MoSi2 thermal ALD using MoO2Br2 first, SiCl4 second and H2 third, on the Mo/Si-terminated tetragonal MoSi2(110) substrate (doses: 10 Pa for 2 s then 100 Pa for 10 s then 100 Pa for 10 s, with 5 s purges) was studied in a mean-field microkinetic model on optB88-vdW//rev-vdW-DF2 (worse than guessing on published processes) (remark: this model missed its lab check; self-limited growth, off the film's composition, with solid SiO2 favoured), where its net Mo GPC at 300 °C equals 0.23 atoms/nm², its net Si GPC at 300 °C equals 0.14 atoms/nm², its net Mo GPC at 400 °C equals 0.96 atoms/nm² and its net Si GPC at 400 °C equals 0.30 atoms/nm².
Within a mean-field microkinetic model on r2SCAN+rVV10//rev-vdW-DF2 (worse than guessing on published processes), thermal MoO2Br2/NH3 ALD of Mo2N on β-Mo2N(001) with Mo/N termination (doses: 10 Pa for 2 s then 100 Pa for 10 s, with 5 s purges) (remark: this model missed its lab check; the model lacks some of a nitride's states, so a lack of growth may be false; saturation is unsure, as dense layers rebuild the surface; no growth of Mo2N; that may be false, as this functional puts deposition too far uphill) is found to have a net Mo GPC at 400 °C of 0.032 atoms/nm² and a net N GPC at 400 °C of 0.032 atoms/nm².
thermal ALD of Mo5Si3 on Si-terminated Mo5Si3(110) from MoF5, then Si2H6 (doses: 10 Pa for 2 s then 100 Pa for 10 s, with 5 s purges) was studied in a mean-field microkinetic model on optB88-vdW//rev-vdW-DF2 (worse than guessing on published processes) (remark: this model missed its lab check; growth from the precursor alone may be false; some by-products' volatility is assumed; saturation is unsure, as dense layers rebuild the surface; no growth of Mo5Si3; that may be false, as this functional puts deposition too far uphill), where its net Mo GPC at 100 °C equals 0.00 atoms/nm² and its net Si GPC at 100 °C equals 0.00 atoms/nm².
thermal Mo ALD on Mo(111) (MoO2(acac)2/purge/HCOOH/purge) (doses: 10 Pa for 2 s then 100 Pa for 10 s, with 5 s purges, acac: acetylacetonate) was studied in a mean-field microkinetic model on rev-vdW-DF2 (worse than guessing on published processes) (remark: this model missed its lab check; the precursor already loosens a ligand as it lands; the model has no sink for the precursor's carbon, so any that stays limits growth; a real surface may go on oxidising; no growth of Mo, with solid C favoured; that may be false, as this functional puts deposition too far uphill), where its net Mo GPC at 100 °C equals 0.00 atoms/nm².
thermal ALD of Mo3Si on Mo3Si(110) with Si termination, Mo((CH3)3CN)2(N(CH3)2)2 then SiH3N(CH3)2 (doses: 10 Pa for 2 s then 100 Pa for 10 s, with 5 s purges) was studied in a mean-field microkinetic model on rev-vdW-DF2 (worse than guessing on published processes) (remark: this model missed its lab check; growth from the precursor alone may be false; the model has no sink for the precursor's carbon, so any that stays limits growth; saturation is unsure, as dense layers rebuild the surface; self-limited growth, off the film's composition, with solid C favoured), where its net Mo GPC at 300 °C equals 8.8 atoms/nm² and its net Si GPC at 300 °C equals 18 atoms/nm².